Computed values

Ni (Fm-3m), Zn substituting for Ni, 1 in 27
functional: MACE-MPA-0 (machine-learned potential)
substitution energy: -0.4 eV

Ti2Pb2P3F3 (No. 10), Si_{P} (site 1 of 2), 1 out of 9
functional: PET-OMAD-S (machine-learned potential)
substitution energy: 1.2 eV

HfGeO4 (Cmmm), Sb substituting for Ge, under -0.8% of biaxial strain in the (010) plane (on the ordered crystal's own axes), 1 in 4
functional: MACE-MPA-0 (machine-learned potential)
substitution energy: 1.2 eV

NiCoZrSi2 (No. 119), Sc_{Zr}, 1 out of 5
functional: DFT (r2SCAN)
remark: doubtful: it includes the strain energy of another functional's geometry
substitution energy: 0.1 eV